First-principles data

In3GaSbAs3 in R3m; PET-OMat-S (machine-learned potential); volume per atom 30 Å³ per atom
Mg₃ZnO₄ in No. 215, -1.5% biaxial strain parallel to (001), zero out-of-plane strain; PBE+D3(BJ); E(ε) − E(0) 4.424 meV per atom; avg. in-plane stress (+ = tension) -3.997 GPa
CrNiAl in No. 38; PBE; length of lattice vector a 7.864 Å; b 4.935 Å; unit cell dimension c 8.144 Å
ZnAl₂O₄ in No. 227, in the ZnGa₂O₄ lattice; PBE; average distance from each atom to its closest neighbor 2.003 Å; average distance from the Al site to its 6 nearest neighbors 1.993 Å
Zn4GeSiO8 in I-4; r²SCAN (remark: doubtful: it includes the strain energy of another functional's geometry); E_f -2.0 eV atom⁻¹
W₂TeO₉ in No. 65, uniaxially strained by -3.6% along [001]; PBEsol; E(ε) − E(0) 39.56 meV per atom; σ_uniaxial (tensile > 0) -24.69 GPa
TaTi₂NbSi₈ in No. 38; r²SCAN; computed band gap Eg 0.0 eV
Sn₃In in No. 221; PET-MAD-S 1.6 (machine-learned potential) (remark: without LO-TO splitting); highest Γ-point phonon frequency 87 cm⁻¹
TiCo6Ge3Si3 in P6mm; PBEsol; volume per atom 12 Å³ per atom
Sb2O5 in P21/c, at 10 GPa; HSE06@PBE; computed band gap Eg 2.3 eV; vs measured: Sb2O5 (phase not stated): band gap 3.0 eV (anodic passive film on the metal)
Mo₂Se₃Te in No. 156, -1% isotropic strain within the (0001) plane; PBE+D3(BJ); electron effective mass m* 0.49 m0
ZrNiGe₂Si₂ in No. 5; PBE; DOS near EF (about ±0.2 eV) 0.563 states/eV per atom
TaWCo6 in P-6m2; PBE; E_f -0.1 eV atom⁻¹
AgGaSeTe in No. 156, uniaxial ε_[0001] = -2.4%, ε⊥ = 0; PBE; DOS near EF (about ±0.2 eV) 0.348 states/eV per atom; mean Fermi velocity ⟨vF⟩ 6.454 10⁵ m/s
Hf₂Zr₃S₁₀, 2D form, under an in-plane biaxial strain of +2.4%; HSE06@PBE; conduction band minimum below the vacuum level 4.7 eV
PbBi₂Te₄, 2D form; PBEsol; computed band gap Eg 1.0 eV